DFT results

compound, space group, case, theory, remark, result
Rb₂O₂H₂SeCl₄, #36, hole transport, r²SCAN+SOC, -, peak relaxation-time-normalized power factor at room temperature 8.6 ×10¹⁰ W/(m K² s); peak relaxation-time-normalized power factor at 600 K 17 ×10¹⁰ W/(m K² s); peak relaxation-time-normalized power factor at 900 K 19 ×10¹⁰ W/(m K² s)
AgZnRhF6, P-31c, electrons, r²SCAN+SOC, "The electrons are so heavy that they may hop rather than move in bands, which the calculation assumes", thermopower at 600 K for a doping level of 1e+18 cm⁻³ -837 uV/K; thermopower at 600 K for a doping level of 1e+19 cm⁻³ -639 uV/K; thermopower at 600 K for a doping level of 1e+20 cm⁻³ -441 uV/K; thermopower at 600 K for a doping level of 1e+21 cm⁻³ -242 uV/K
Li2TaNbO6, R3, holes, PBEsol on HSE06 bands+SOC, "The conductivity mass isn't shown to be converged with the carriers' mesh of wavevectors; Along at least one direction, the mobility isn't converged", drift mobility μd at room temperature 6.3 cm² V⁻¹ s⁻¹; weighted carrier mobility at room temperature 33 cm² V⁻¹ s⁻¹; D(300 K) 0.16 cm²/s; τm(300 K) 9.6 fs; conductivity effective mass at room temperature 2.7 m_e; total density-of-states effective mass at room temperature 3.0 m_e
YCuSb2, P4/nmm, -, PBEsol+SOC, -, phonon energy at which the cumulative resistivity at 77 K reaches 50% of its total 11 meV